| Crystal | Symmetry | Case | Method | Result |
|---|---|---|---|---|
| Cu2HgSiSeS2Te | Cm, No. 8 | - | HSE06 | calculated bandgap energy 1.2 eV |
| TiFe3Al2 | P4/mmm | -2.4% biaxial strain in the (001) plane | PBEsol | out-of-plane strain ε_⊥ for the (001) orientation 2.298 % |
| murdochite-type Mg6MnO8 | - | [001] axis strained uniaxially by -1% | HSE06 | net spin moment 0.2 μB/atom |
| L12 PtNi3 | - | [110] axis strained uniaxially by +3% | PBEsol+DMFT | largest long-lived d-shell local moment in the paramagnetic state 0.325 μ_B; max. d-shell μ_inst 1.056 μ_B; effective mass enhancement 1.982 |